First-principles data

crystal & system & functional & remark & isotropic ⁶⁹Ga hyperfine coupling a [MHz] & axial ⁶⁹Ga hyperfine coupling b (A∥ = a + 2b) [MHz] \\
\hline
wurtzite GaN & Be$_\text{Ga}$-Mn$_\text{Ga}$ complex, charge +1, spin 1, about Cs symmetry, nucleus: Ga with 4 N at 1.93 to 2.03 Å, 3.22 Å from the atom with the most spin, mean of 2 alike & r2SCAN on HSE06 geometries & the isotropic part lacks core polarization; in a test radical the isotropic part was over 25% off the all-electron value & 23.3 & 1.59 \\